Computed values

With optB88-vdW, we obtain for the neutral point defect V_La (next to 4 Sb and 2 Se) in La2SbSe (P4/mmm, No. 123) (32-site supercell, all Δμ = 0 relative to the elemental phases) an E_f of 3.21 eV. Calculations on Ca2BaP2(10-11) (P-3m1, No. 164) (slab thickness = 14.5 Å) with optB88-vdW yield a theoretical minimum vertical band gap of 1.533 eV. With MACE-MPA-0 (machine-learned potential), we obtain for Al3Ga2BSb4As2 (Cm, No. 8) a K0 of 57 GPa. With PBEsol, we obtain for the point defect Si_Nb in β-Nb2C (P-31m, No. 162) (1 in every 18 substituted) a substitutional energy of 2.48 eV. Calculations on TaLu2YO7 (Cmcm, No. 63) with DD-RSH-CAM yield a theoretical maximum gap around the Fermi energy of 6.388 eV and a theoretical HOMO-LUMO gap of 6.388 eV. Calculations on VAg3S3Se (R3m, No. 160) with PBEsol yield a hole effective mass mh* harmonically averaged over directions of 0.649 m_0 and a median optical transition energy of 3.676 eV. Calculations on GaCo4Mn3(100) (I4/mmm, No. 139) (slab thickness = 9.9 Å) with PBEsol yield a mean density of states in a window of roughly ±0.2 eV centred on EF of 0.952 states/eV per atom, a DOS spin polarization near EF of 37.61 % and a maximum spin magnetic moment on a single atom of 3.207 μB. Calculations on AuCs2As (Cmcm, No. 63) with LDA (remark: doubtful) yield an effective mass of electrons of 0.34 m_0. Calculations on Zr5CN4(010) (Immm, No. 71) (slab thickness = 6.9 Å) with r²SCAN+D3(BJ)-ATM yield a surface energy of 1.81 J/m². With r²SCAN, we obtain for the point defect Na_Mo (site 2 of 2) in alpha-MoNiO4 (1 in every 4 substituted) a total spin moment ms of the cell of 7 μB and a maximum spin magnetic moment on a single atom of 1.651 μB. With r²SCAN+rVV10, we obtain for CoLi17O18 (Cm, No. 8) (near configuration) a total spin moment ms of the cell of 4 μB and a maximum spin magnetic moment on a single atom of 1.760 μB. With PBEsol, we obtain for the (11-20) surface of CsRhSe2 (P-3m1) (5.8 Å film) a work function of 3.17 eV. Calculations on Ti4SiC2Sb (P-6m2, No. 187) with PBEsol yield a mean density of states in a window of roughly ±0.2 eV centred on EF of 0.490 states/eV per atom, an arithmetic mean of the Voigt and Reuss shear moduli of 103.0 GPa, a modulus of elasticity (Hill average) of 255.0 GPa, a C11 of 276.4 GPa, a C12 of 94.00 GPa and a C13 of 105.7 GPa. Calculations on InHg2RbTe4 (I222, No. 23) with PET-MAD-S 1.6 (machine-learned potential) yield a lowest zone-center optical phonon frequency (negative if imaginary) of 27.13 cm-1. With r²SCAN, we obtain for the point defect Rh_Pd in Pd2LaF8 (C2/m, No. 12) (1 in every 6 substituted) an a-axis length of 8.000 angstrom, a unit-cell edge length b of 7.825 angstrom, a unit-cell parameter c of 5.606 angstrom, an average distance from the dopant site to its 4 nearest neighbors of 1.976 angstrom and a relative change in mean atomic volume of -0.864 %. Calculations on the neutral point defect V_Pt in NiPtNb2 (P4/mmm, No. 123) (32-site supercell, all Δμ = 0 relative to the elemental phases) with r²SCAN yield an E_f of 3.82 eV.